Simulation summary

Formula	Space group	System	Theory	Result
silicon ditelluride (SiTe2)	Ibam, No. 72	-	DFT (r2SCAN)	formation energy -0.08 eV/atom
tellurium trioxide (TeO3)	R-3c, No. 167	-	diffusion Monte Carlo on cohesion (with LDA's fixed nodes, against r²SCAN)	DMC correction to E_coh -0.38 eV/atom
BaSrIn2Se5	P21/c	-	DFT (r2SCAN)	ρ 5.06 g/cc; decomposition energy (negative if stable) 38 meV per atom; energy of cohesion 3.84 eV/atom
Mn3PtGa2	P-6m2, No. 187	(10-13) facet	DFT (r2SCAN)	surface energy γ 1.30 J/m²
Ca9La3Ni3Ti5TaN18	Fmm2, No. 42	double counting: fixed, bands: pbesol, kelvin: 600	PBEsol+DMFT at 600 K with a fixed double counting, paramagnetic	band gap of the paramagnetic state from DMFT 0.0 eV; effective mass enhancement from dynamical mean-field theory 3.23; coefficient of the T-linear electronic heat capacity per formula unit in DMFT 163.9 mJ/(mol K²); largest persistent on-site moment along one axis in the paramagnetic DMFT solution 0.64 μB; largest instantaneous local magnetic moment along one axis from DMFT 1.12 μB
Pd2Au2MoTe5	P-3, No. 147	-	r²SCAN+rVV10	formation energy -0.20 eV/atom
Sr2BeSi2O7	P-421m, No. 113	(101) facet	DFT (r2SCAN)	surface energy γ 1.06 J/m²
RuSb	P63/mmc	-	r²SCAN+rVV10	formation energy -0.09 eV/atom
MnIr2B2	P-3m1, No. 164	-	DFT (r2SCAN)	largest atomic magnetic moment 4.04 μB; magnetization 0.00 T; abs(P(E_F)) 0.00 %; energetic preference for ferromagnetism over the lowest-lying alternative ordering -4 meV per magnetic atom
Hf6V2Ge	I4/mcm, No. 140	-	DFT (r2SCAN)	ρ 11.53 g/cc; decomposition energy (negative if stable) 147 meV per atom; energy of cohesion 5.80 eV/atom; N(E_F) 1.12 per eV per atom
MgAl2Se4	P2, No. 3	-	r²SCAN+rVV10	magnetic moment 0.00 Bohr magnetons per atom
BiZn2RhO5	P21/m, No. 11	-	r²SCAN+rVV10	ρ 7.51 g/cc; decomposition energy (negative if stable) 128 meV per atom; energy of cohesion 4.15 eV/atom
HfNbMn3Zn	P63mc, No. 186	(11-21) facet	DFT (r2SCAN)	surface energy γ 2.17 J/m²
Fe2VO5	C2/c, No. 15	transition: Néel	HSE06 fit to orders, Monte Carlo	T_N (HSE06, fit to magnetic configurations) 281 K
Ti3W2B4C3	P-6m2	-	DFT (r2SCAN)	bulk modulus B 295 GPa
NbTcO4	I41md, No. 109	-	DFT (r2SCAN)	formation energy -2.31 eV/atom
Na2CoAlO4	Pc, No. 7	(101) facet	DFT (r2SCAN)	surface energy γ 1.00 J/m²
InMo3N5	Cmcm, No. 63	-	DFT (r2SCAN)	mean atomic volume 10.6 A^3/atom
Sc4Co2Pd5Sn4	P-42m	(110) surface	DFT (r2SCAN)	surface energy γ 1.31 J/m²
boron subarsenide (B6As)	Cmcm, No. 63	-	diffusion Monte Carlo on cohesion (with LDA's fixed nodes)	atomisation energy per atom calculated with diffusion QMC 5.79 eV/atom
K8SrMgW4ReO20(AsO4)	P1, No. 1	without spin polarization	hybrid DFT (HSE06)	mean atomic volume 19.3 A^3/atom
NaCa3RuO6	R-3c, No. 167	start: r²SCAN	DFT (r²SCAN)	band gap of the r2SCAN starting point for G0W0 1.50 eV
Ba3Mo2O5Cl2	I4/mmm, No. 139	-	hybrid DFT (HSE06)	formation energy -2.33 eV/atom
In2RuO5	C2/c, No. 15	-	DFT (r2SCAN)	largest atomic magnetic moment 1.02 μB; magnetization 0.00 T; energetic preference for ferromagnetism over the lowest-lying alternative ordering -111 meV per magnetic atom
Fe3CrO6	Cm, No. 8	-	r²SCAN+U	ρ 4.79 g/cc
Al8Cr3O15	P2/m, No. 10	-	r²SCAN+U	formation energy -3.01 eV/atom
BaCo4N2	Immm	-	DFT (r2SCAN)	ρ 4.88 g/cc; decomposition energy (negative if stable) 277 meV per atom; energy of cohesion 4.37 eV/atom; N(E_F) 0.08 per eV per atom
LaCo9Si4	I4/mcm	-	DFT (PBEsol)	formation energy -0.54 eV/atom
YPaFe4	F-43m, No. 216	-	DFT (r2SCAN)	formation energy 0.06 eV/atom
Na2FeAlMo2O10	P-6m2	-	DFT (r2SCAN)	modulus of elasticity in shear 29 GPa; elastic modulus (E) 77 GPa
Na2BaBeI6	Cmc21, No. 36	-	DFT (r2SCAN)	magnetic moment 0.00 Bohr magnetons per atom
VMnB2	Amm2, No. 38	-	DFT (r2SCAN)	magnetic moment 0.53 Bohr magnetons per atom